According to HSE06 on r2SCAN geometries, a Zn atom (bonded to 4 O; 3.87 Å from the defect) at an O vacancy holding two H (charge +2; as one H on metal and a hydroxyl; the missing O was bonded to 4 In; nearest metals In at 2.3 Å, In at 2.3 Å, In at 2.3 Å, In at 2.6 Å and Ga at 3.6 Å) in amorphous InGaZnO4 of low density (5.53 g/cm³) (remark: such values missed their lab check; a learned potential made the glass) has a ⁶⁷Zn NQCC (C_Q) of -22.9 MHz.